AuAs$_2$Te$_2$ [R$\bar{3}$m] by r2SCAN+rVV10 -> calculated bandgap 0.00 eV
SnMo4Tc2Se8 [P-1] by r2SCAN+rVV10 -> modulus of elasticity in shear 40 GPa, E 102 GPa
RbTlCu2O2 [P-4m2], temperature: 300 by r2SCAN+U -> lattice thermal conductivity along the most conductive direction at 300 K (BTE, r2SCAN+U) 0.86 W m-1 K-1, directionally averaged isotopically pure lattice thermal conductivity κ$_{lat}$ at 300 K from the Boltzmann transport equation with r²SCAN+U 0.84 W m-1 K-1, 4-phonon to total scattering rate ratio τ$_{4ph}$⁻¹/τ$_{tot}$⁻¹ for heat-carrying modes (phonon BTE, r2SCAN+U, 300 K) 14.8 %, phonon mean free path at 50% cumulative lattice thermal conductivity at 300 K (BTE, r2SCAN+U) 7.5 nm, κ$_L$ along a at 300 K (BTE, r2SCAN+U) 0.86 W m-1 K-1, lattice thermal conductivity along the b axis at 300 K (BTE, r2SCAN+U) 0.86 W m-1 K-1
In$_4$PH$_4$I$_5$ [P$\bar{4}$] by r2SCAN+rVV10 -> average volume per atom 28.0 Å³/atom
Hf$_2$Ti$_2$N$_3$ [C2/m] by r2SCAN -> net magnetic moment μ 0.00 μB per atom
(001)-oriented KMn$_2$FeO$_6$ surface [Cmcm] by r2SCAN+U -> ionisation energy 3.47 eV
Ag$_2$BiZn$_2$GaTe$_2$O$_{12}$ [I4$_1$/acd], temperature: 300 by r2SCAN -> lattice thermal conductivity along [001] at 300 K obtained by solving the BTE with r2SCAN force constants 1.16 W m-1 K-1
tetragonal lithium metaborate by r2SCAN -> modulus of elasticity in shear 121 GPa, E 293 GPa